crystal; case; theory; remark; result
Ti(N(CH3)2)2Cp adsorbed on Si/Ti-terminated C54-TiSi2(131) (axes a < b < c); -; r2SCAN+rVV10//rev-vdW-DF2; the same calculation in rev-vdW-DF2 missed its lab check; formation energy relative to Ti(s), CH4(g), NH3(g) and H2(g) 5.32 eV
a-InGaZnO (In:Ga:Zn = 2:1:2) with one O atom replaced by F; at an O site originally bonded to Zn at 2.00 Å, Zn at 2.10 Å, In at 2.15 Å, In at 2.18 Å, Fermi level at the conduction band minimum, against ½F2 and ½O2; HSE; "a learned potential made the glass; not checked against measurements; one site in one model; includes a lasting rearrangement of the glass"; defect formation energy E^f[X^q] for q = -1 1.75 eV